Calculated properties

Calculations on Cd2Hg2MgSe5 (space group Imm2) with DFT (PBEsol) (remark: without LO-TO splitting) yield a highest zone-center phonon of 288 cm-1.